formula & case & theory & remark & lower limit of log10 r$_{uptake}$(W(110)) − log10 r$_{uptake}$(HfO$_2$) at 250 °C & lower limit of log10 r$_{uptake}$(W(110)) − log10 r$_{uptake}$(HfO$_2$) at 400 °C & lower limit of log10 r$_{uptake}$(W(110)) − log10 r$_{uptake}$(HfO$_2$) at 550 °C & upper limit of the common logarithm of the uptake rate on W(110) divided by that on HfO$_2$, 250 °C & upper limit of the common logarithm of the uptake rate on W(110) divided by that on HfO$_2$, 400 °C & upper limit of the common logarithm of the uptake rate on W(110) divided by that on HfO$_2$, 550 °C \\
\hline
bare W(110) versus amorphous HfO2 with 6.7 OH per nm² & initial uptake of MoO2Cl2 after the inhibitor butanal (100 Pa; a full layer wherever it stays), precursor at 10 Pa & transition-state theory on rev-vdW-DF2//r2SCAN+rVV10 (no better than guessing on published processes) & this method missed its lab check on sticking probabilities; first steps on ideal surfaces, not a film's selectivity; one patch of a glass that a learned potential made; the limits are for a further step that takes 1 s or no time; this approach missed its lab check on selectivity; uptake on HfO2 is rough; uptake on W(110) may be too high & -2.4 & -5.8 & -7.7 & 0.0 & 0.1 & 0.4 \\